Simulation summary

Calculations on FrScS2 (I-42d) with r2SCAN meta-GGA yield a net magnetization of 0.00 μB/atom.